Formula & System & Functional & Remark & Total electron-impact ionization cross section at 10 eV [Å²] & Total electron-impact ionization cross section at 12 eV [Å²] & Total electron-impact ionization cross section at 15 eV [Å²] & Total electron-impact ionization cross section at 20 eV [Å²] & Total electron-impact ionization cross section at 30 eV [Å²] & Total electron-impact ionization cross section at 50 eV [Å²] \\
\hline
gaseous dioxane & name: 1,4-dioxane & binary-encounter-Bethe (BEB) theory on G0W0 levels//ωB97X-D3(BJ) & not checked against measurements & 0.0397 & 0.350 & 1.40 & 4.11 & 8.63 & 12.7 \\
gaseous MoO2(NEt2) & name: (diethylamido)dioxomolybdenum & binary-encounter-Bethe (BEB) theory on G0W0 levels//ωB97X-D3(BJ) & not checked against measurements & 0.163 & 0.736 & 2.72 & 7.32 & 14.1 & 20.0 \\
gaseous Sb(NEtMe)2(OH) & name: bis(ethylmethylamido)(hydroxo)antimony & binary-encounter-Bethe (BEB) theory on G0W0 levels//ωB97X-D3(BJ) & not checked against measurements & 0.601 & 1.64 & 4.54 & 11.0 & 20.4 & 28.0 \\
gaseous AlMe2(hmds) & name: (bis(trimethylsilyl)amido)dimethylaluminium & binary-encounter-Bethe (BEB) theory on Hartree-Fock orbitals with an ωB97M-V threshold & not checked against measurements & 0.282 & 0.934 & 3.55 & 11.7 & 23.0 & 32.1 \\
gaseous Sn(OMe)3 & name: trimethoxotin & binary-encounter-Bethe (BEB) theory on G0W0 levels//ωB97X-D3(BJ) & not checked against measurements & 0.0921 & 0.808 & 2.49 & 6.47 & 12.3 & 17.3 \\
gaseous VCl3(NEt2) & name: trichloro(diethylamido)vanadium & binary-encounter-Bethe (BEB) theory on Hartree-Fock orbitals with an ωB97M-V threshold & not checked against measurements; its ionization threshold is unsure & 0.0941 & 0.352 & 2.45 & 7.55 & 15.2 & 21.9 \\
gaseous TeH(NiPr2) & name: (diisopropylamido)hydridotellurium & binary-encounter-Bethe (BEB) theory on Hartree-Fock orbitals with an ωB97M-V threshold & not checked against measurements & 0.981 & 2.05 & 4.33 & 9.51 & 16.9 & 22.7 \\
gaseous PO(OMe)2 & name: dimethoxooxophosphorus & binary-encounter-Bethe (BEB) theory on G0W0 levels//ωB97X-D3(BJ) & not checked against measurements & 0.0568 & 0.246 & 1.24 & 3.85 & 8.19 & 12.3 \\
gaseous Zr(GeH3)(NMe2)3 & name: tris(dimethylamido)(germyl)zirconium & binary-encounter-Bethe (BEB) theory on Hartree-Fock orbitals with an ωB97M-V threshold & not checked against measurements & 0.790 & 2.34 & 5.59 & 12.3 & 22.3 & 30.3 \\
gaseous InH(NH2)2 & name: diamidohydridoindium & binary-encounter-Bethe (BEB) theory on G0W0 levels//ωB97X-D3(BJ) & not checked against measurements & 0.182 & 0.807 & 2.08 & 4.28 & 7.33 & 10.0 \\
gaseous AlMe3(thf) & name: trimethyl(tetrahydrofuran)aluminium & binary-encounter-Bethe (BEB) theory on G0W0 levels//ωB97X-D3(BJ) & not checked against measurements & 0.303 & 1.09 & 3.89 & 9.65 & 18.1 & 24.7 \\
gaseous GaHEt2 & name: diethylhydridogallium & binary-encounter-Bethe (BEB) theory on G0W0 levels//ωB97X-D3(BJ) & not checked against measurements & 0.0893 & 0.646 & 2.30 & 6.07 & 11.3 & 15.3 \\
gaseous SbCl2(SMe) & name: dichloro(methanethiolato)antimony & binary-encounter-Bethe (BEB) theory on G0W0 levels//ωB97X-D3(BJ) & not checked against measurements & 0.0568 & 0.917 & 3.57 & 8.17 & 14.1 & 18.1 \\
gaseous SiCl2(PH3) & name: dichloro(phosphine)silicon & binary-encounter-Bethe (BEB) theory on G0W0 levels//ωB97X-D3(BJ) & not checked against measurements & 0.345 & 1.16 & 3.45 & 7.44 & 12.4 & 15.7 \\
gaseous GeEt2 & name: diethylgermanium & binary-encounter-Bethe (BEB) theory on G0W0 levels//ωB97X-D3(BJ) & not checked against measurements & 0.587 & 1.43 & 3.31 & 7.25 & 12.5 & 16.3 \\
gaseous BH(CO) & name: carbonylhydridoboron & binary-encounter-Bethe (BEB) theory on G0W0 levels//ωB97X-D3(BJ) & not checked against measurements & 0.0681 & 0.354 & 0.744 & 1.78 & 3.51 & 5.00 \\
gaseous B(OiPr) & name: isopropoxoboron & binary-encounter-Bethe (BEB) theory on G0W0 levels//ωB97X-D3(BJ) & not checked against measurements & 0.164 & 0.536 & 1.40 & 3.81 & 7.57 & 10.8 \\